Simulation summary

Calculations on a sheet of InGaS2 (space group R3m) (3 layers) with HSE06@PBE (remark: doubtful) yield an electron affinity χ of 4.88 eV.
With GGA-PBE, we obtain for a HfNF(001) slab (space group P-1) (5.3 Å film) a ⟨d_NN⟩ of 2.030 Å, a vertical distance between the film's topmost and bottommost nuclei of 4.389 Å and a minimum interatomic distance of 1.920 Å.
Calculations on an InAlPSb(11-20) slab (space group R3m) (6.4 Å film) with PET-MAD-S 1.6 (machine-learned potential) yield a surface energy per unit area of 0.67 J m⁻².
Calculations on Cu3AgO2 (space group R-3m) with MACE-MPA-0 (machine-learned potential) yield a Debye temperature (elastic) of 125.6 K.
With GGA-PBE, we obtain for an ordered Si0.5Sn0.5(11-20) slab (space group P3m1) (6.4 Å film, hydrogen-capped) a slab thickness between the outermost non-H nuclei of 4.729 Å and a d_min (non-H atoms only) of 2.391 Å.
Calculations on a L10 FePt(110) slab (7.6 Å film) with GGA-PBEsol yield a surface energy per unit area of 2.57 J m⁻².
Calculations on a nanosheet of ordered HfS0.75Se1.25 with HSE06 yield an electron affinity χ of 4.81 eV.
With GGA-PBE, we obtain for a SnSi2CGe2(010) slab (space group Imm2) (7.8 Å film) an E_vac − E_F of 4.47 eV.
Calculations on Ga2Al3P2As3 (space group Cm) with GGA-PBE yield a theoretical largest gap near E_F of 1.441 eV and a theoretical ε(lowest unoccupied) − ε(highest occupied) of 1.441 eV.
Calculations on Zn2SeO (space group Cmmm) with HSE06@PBE yield a theoretical E_gap of 1.10 eV.
Calculations on a neutral vacant sulfur site (site 2 of 4) in a sheet of W2MoS4Se2 (27-atom cell) with HSE06@PBE yield a theoretical largest gap near E_F of 1.906 eV and a theoretical ε(lowest unoccupied) − ε(highest occupied) of 1.906 eV.
With HSE06@PBE, we obtain for an ordered Sn0.25Si0.75(100) slab (space group P2/m) (17.1 Å film, hydrogen-capped) a theoretical direct band gap of 1.015 eV.